Calculated properties

compound  symmetry  case  functional  remark  electron work function [eV]
PdSi  Pnma  freestanding NW (wire axis ∥ [001], D = 0.93 nm), 28 atoms per repeat, as Pd14Si14  r2SCAN  this method missed its lab check on elements' work functions; partly reconstructed from the ideal cut  4.46